crystal  symmetry  system  method  H···A distance (A = nearest acceptor faced by the defect H, here F) [Å]  bond length r(F–H) in the defect centre [Å]  total spin moment m_spin [μB]
CaF2  Fm-3m  interstitial F next to interstitial H, charge 0, C3v symmetry  r2SCAN  1.329  0.994  0